Computed values

1. CuMgRbTe2 (space group I-4m2): PET-MAD-S 1.6 (machine-learned potential) K0 25 GPa